{"compound": "vanadium sulfide (V2S5)", "space_group": "#55", "system": "at 1.5 GPa", "method": "r²SCAN", "remark": "doubtful: it includes the strain energy of another functional's geometry", "enthalpy relative to the I4/mmm structure [meV/atom]": -151.9}
{"compound": "vanadium selenide (V2Se5)", "space_group": "#10", "system": "at 3 GPa", "method": "LDA", "remark": "doubtful: it includes the strain energy of another functional's geometry", "enthalpy relative to the I4/mmm structure [meV/atom]": -347.4}
{"compound": "strontium oxide (SrO2)", "space_group": "#65", "system": "at 4 GPa", "method": "r²SCAN", "enthalpy relative to the I4/mmm structure [meV/atom]": 138.3}
{"compound": "niobium selenide (Nb2Se5)", "space_group": "#10", "system": "at 2 GPa", "method": "revTPSS", "remark": "doubtful: it includes the strain energy of another functional's geometry", "enthalpy relative to the I4/mmm structure [meV/atom]": -281.3}